First-principles data

When TaW2 (space group P63/mmc) is calculated with HSE, the bulk modulus B is 278 GPa. We ran GGA-PBEsol on Mg3YCu3 (space group P63/m) and found that its bulk modulus B is 54 GPa. When Ta5Tl3 (space group Cmmm) is calculated with PET-OMat-S (machine-learned potential), the bulk modulus B is 146 GPa. When W5Cr (space group C2/m) is calculated with MACE-MPA-0 (machine-learned potential), the bulk modulus B is 350 GPa. When CsYMnBr6 (space group P312) is calculated with MACE-MPA-0 (machine-learned potential), the bulk modulus B is 15 GPa. When HfMnAu4 (space group P4/mmm) is calculated with SevenNet-0 (machine-learned potential), the bulk modulus B is 149 GPa. When W6Mo (space group Fmmm) is calculated with GGA-PBEsol, the bulk modulus B is 317 GPa. We ran GGA-PBEsol on Ga3FeN4 (space group P-43m) (remark: not the ground state) and found that its bulk modulus B is 183 GPa. When Ca3Y3AsP2S3 (space group Cm) is calculated with HSE, the bulk modulus B is 68 GPa. When Cs2NiCl5 (space group I4mm) is calculated with PET-OMat-S (machine-learned potential), the bulk modulus B is 10 GPa. When Sr4Pt2Pd (space group R-3m) is calculated with HSE, the bulk modulus B is 41 GPa. When Y3Ru2Ge4 (space group C2/m) is calculated with GGA-PBEsol, the bulk modulus B is 112 GPa. We ran r²SCAN on Mg2NiPdO6 (space group R3) and found that its bulk modulus B is 181 GPa. When V2Zn3HgGa2 (space group Fmmm) is calculated with PET-OMat-S (machine-learned potential), the bulk modulus B is 107 GPa. When RbKAg2Cl6 (space group P-1) is calculated with r²SCAN, the bulk modulus B is 15 GPa. We ran MACE-MPA-0 (machine-learned potential) on PbSnSSe (space group R-3m) and found that its bulk modulus B is 48 GPa. We ran PET-OMat-S (machine-learned potential) on La2InGe (space group Amm2) and found that its bulk modulus B is 51 GPa. We ran GGA-PBEsol on Y2PtTe (space group R-3m) and found that its bulk modulus B is 73 GPa. When Zr2SiGeO8 (space group I-4m2) is calculated with GGA-PBEsol, the bulk modulus B is 212 GPa. We ran GGA-PBEsol on Ta8NiPt3 (space group P422) and found that its bulk modulus B is 248 GPa. We ran PET-MAD-S 1.6 (machine-learned potential) on LaYAgZn (space group P4mm) and found that its bulk modulus B is 54 GPa. We ran GGA-PBEsol on CrPd5Au6 (space group Immm) (remark: not the ground state) and found that its bulk modulus B is 183 GPa. When Ti3Mo2 (space group R-3m) is calculated with GGA-PBEsol, the bulk modulus B is 164 GPa. We ran PET-MAD-S 1.6 (machine-learned potential) on YS2 (space group P21/c) and found that its bulk modulus B is 84 GPa.